DFT results

According to HSE06, the F_S defect in freestanding single-layer 2H-WS2 at +2% biaxial strain (remark: not checked against measurements) has a neutral formation energy from F2 gas and α-S of 0.14 eV.
At the rev-vdW-DF2 level, the C_S defect in freestanding single-layer 2H-MoS2 at +4% biaxial strain (remark: not checked against measurements) shows a formation energy when neutral (from graphite and α-S) of 3.71 eV.
At the rev-vdW-DF2 level, substitutional carbon on the inner nitrogen sublattice of a free-standing MoSi2N4 monolayer (remark: depends on the cell's size; not checked against measurements) shows a formation energy when neutral (from graphite and N2 gas) of 2.97 eV.
According to r2SCAN+rVV10, the Co_W+O_Se complex, two substituents on neighbouring sites, in isolated free-standing monolayer 2H-WSe2 (remark: not checked against measurements) has a formation energy when neutral (from hcp Co, O2 gas, bcc W and solid Se) of 1.14 eV.
According to r2SCAN+rVV10, free-standing puckered SnSe ML with Si at one Sn site (remark: a lower bound, as the guest's own compounds aren't counted; not checked against measurements) has a formation energy of the neutral defect under Sn-rich conditions, with μ_Si referenced to diamond-structure Si of 1.06 eV and a formation energy of the neutral defect under Se-rich conditions, with μ_Si referenced to diamond-structure Si of 0.41 eV.
According to HSE06, Al_Se in free-standing monolayer 1T-PtSe2 (remark: depends on the cell's size; a hybrid suits the metal reservoir poorly; a lower bound, as the guest's own compounds aren't counted; not checked against measurements) has a ΔE_f, neutral charge state, Pt-rich, Al supplied by fcc Al of 0.23 eV and a ΔE_f, neutral charge state, Se-rich, Al supplied by fcc Al of 1.01 eV.
At the HSE06 level, free-standing puckered GeS ML with Se at one S site (remark: a lower bound, as the guest's own compounds aren't counted; not checked against measurements) shows a Ge-rich formation energy for charge state q = 0, with selenium supplied from solid Se of -0.33 eV and a S-rich formation energy for charge state q = 0, with selenium supplied from solid Se of 0.11 eV.
According to rev-vdW-DF2, single-layer h-BN (no substrate) with Mg_B next to V_N (remark: depends on the cell's size; not checked against measurements) has a formation energy when neutral (from hcp Mg, α-B and N2 gas) of 7.70 eV.
At the HSE06 level, H_ad on free-standing ML BiOCl (remark: the same atoms are lower as another defect; not checked against measurements) shows a neutral-state formation energy with gaseous H2 as the reference phase of 2.26 eV.
At the r2SCAN+rVV10 level, an adatom of In on free-standing monolayer GaSe (remark: not checked against measurements) shows a formation energy in the neutral charge state (μ_In from bulk In) of 1.81 eV.
According to r2SCAN+rVV10, Si_S in free-standing monolayer 1T-PtS2 (remark: the same atoms are lower as another defect; not checked against measurements) has a formation energy when neutral (from diamond-structure Si and α-S) of 1.45 eV.
According to rev-vdW-DF2, N on Se's site beside N on Se's site across the layer in free-standing monolayer 2H-MoSe2 (remark: not checked against measurements) has a ΔH_f(q = 0) vs N2 gas and solid Se of 2.54 eV.